According to DFT (r2SCAN), orthorhombic CrTiP (space group Pnma) (no spin) has a formation energy per atom of -0.88 eV per atom.
According to r2SCAN+U+rVV10, monoclinic Ti8ScCl18 (space group P2/m) has a formation energy per atom of -1.91 eV per atom.
According to DFT (r2SCAN), monoclinic CrCaSiO5 (space group C2/c) has a net spin moment of 0.25 Bohr magnetons per atom.
According to DFT (PBE), LaMnGe3 (space group P63/mmc) has a formation energy per atom of -0.45 eV per atom.
At the DFT (r2SCAN) level, tetragonal BeIrLu (space group P4/nmm) shows a calculated bandgap energy of 0.00 eV.
At the r2SCAN+U level, orthorhombic RuFeLiO4 (space group Imma) shows a net spin moment of 0.43 Bohr magnetons per atom.
According to DFT (r2SCAN), rhombohedral VTiC2 (space group R-3m) has a shear modulus of 217.1 GPa and an elastic modulus (E) of 522 GPa.
According to hybrid DFT (HSE06), tetragonal AlMg2CuSe4 (space group I-42m) has a formation energy per atom of -1.10 eV per atom.
According to r2SCAN+rVV10, tetragonal TaAg2LiTe4 (space group P-42m) has a formation energy per atom of -0.40 eV per atom.
At the DFT (PBE) level, cubic dilithium tungstate (space group Fd-3m) shows a net spin moment of 0.00 Bohr magnetons per atom.
At the r2SCAN+U level, orthorhombic MnCoCuO4 (space group Imma) shows a max. atomic moment of 3.02 μ_B, a saturation magnetic polarisation J_s of 0.51 T, a magnitude of the spin polarisation P at the Fermi energy of 100 % and a FM stabilisation energy against the most favourable competing order of 24 meV per magnetic atom.
According to rev-vdW-DF2, rhombohedral rubidium germanium trichloride (space group R3c) has a formation energy per atom of -1.47 eV per atom.